Simulation summary

[r2SCAN] CuLa₃ [Pnma], (100) face, film 7.0 angstroms in thickness: mean distance to the nearest neighbour = 2.913 Å, distance between the film's outermost nuclei = 6.277 Å, shortest distance between two atoms = 2.820 Å
[r2SCAN] MgBeZn2O4 [I-42m], (100) surface, 6.6 Å film: mean distance to the nearest neighbour = 1.755 Å, distance between the film's outermost nuclei = 6.347 Å, shortest distance between two atoms = 1.582 Å
[r2SCAN] CuPt₅ [C2/m], (100) face, film 17.4 angstroms in thickness: mean distance to the nearest neighbour = 2.683 Å, distance between the film's outermost nuclei = 15.41 Å, shortest distance between two atoms = 2.646 Å
[r2SCAN] AuRhNb [I4mm], (110) face, film 9.5 angstroms in thickness: mean distance to the nearest neighbour = 2.586 Å, distance between the film's outermost nuclei = 7.384 Å, shortest distance between two atoms = 2.474 Å
[HSE06] Mg2Cd3STe4 [R3m], (11-20) surface, 6.7 Å film: mean distance to the nearest neighbour = 2.675 Å, distance between the film's outermost nuclei = 5.059 Å, shortest distance between two atoms = 2.405 Å
[r2SCAN] Ga₄NiCo₂Ir [R-3m], (10-10) face, film 3.6 angstroms in thickness: mean distance to the nearest neighbour = 2.418 Å, distance between the film's outermost nuclei = 4.757 Å, shortest distance between two atoms = 2.328 Å
[HSE06] CaRbCl₃ [P4/mbm], (101) face, film 4.4 angstroms in thickness: mean distance to the nearest neighbour = 2.774 Å, distance between the film's outermost nuclei = 3.509 Å, shortest distance between two atoms = 2.633 Å
[r2SCAN] RuCaAsF [P4/nmm], (100) face, film 12.1 angstroms in thickness: mean distance to the nearest neighbour = 2.353 Å, distance between the film's outermost nuclei = 10.37 Å, shortest distance between two atoms = 2.286 Å